DFT results

At the Boltzmann equation in PET-MAD (on a structure that the potential relaxed and DFT didn't) level, KBa$_{3}$SnSb (R3m) (temperature: 300) shows a phonon MFP at 50% of cumulative κ$_{L}$ at 300 K from the Boltzmann transport equation with an MLIP of 28.3 nm.